Simulation summary

initially clean AlN(10-10) with 4.3 adsorbed HF molecules per nm², 0.93 nm² cell by r2SCAN+rVV10 (remark: from a provisional projection) → average ICOHP of the F-Al bonds for added F coordinated to 1 Al -7.62 eV, mean F-Al bond order (ICOBI) for added F bonded to 1 Al 0.61
α-Al2O3(0001) (initially bare) at a coverage of 15.3 HF/nm², 1.37 nm² cell by r2SCAN+rVV10 (remark: a rebuilt layer, which a real surface needn't reach; from a provisional projection) → average ICOHP of the F-Al bonds for added F coordinated to 2 Al -5.10 eV, mean F-Al bond order (ICOBI) for added F bonded to 2 Al 0.35